{"formula": "(101) surface of α-cristobalite SiO2 with a single-silanol density of 4.9 nm⁻²", "case": "C atom (in C4H11O2Si; bonded to 2 H, O and C; one of 2 alike) of the adsorbed product of the step O-Si(OEt)3* → O-SiH(OEt)2* + MeCH=O (earlier: Si(OEt)4 binds at O-H and loses OEt as EtOH), coverage 0.61 × 10¹⁴ cm⁻²", "xc": "r2SCAN ΔSCF on r2SCAN+rVV10 geometries", "remark": "not checked against measurements; the product may have lower forms", "core-level C 1s binding-energy shift (relative to C bonded to 2 H, O and C in gaseous Si(OEt)4) [eV]": 0.37, "initial-state part of the C 1s shift (relative to C bonded to 2 H, O and C in gaseous Si(OEt)4) [eV]": 0.95, "final-state (screening) part of the C 1s shift (relative to C bonded to 2 H, O and C in gaseous Si(OEt)4) [eV]": -0.58}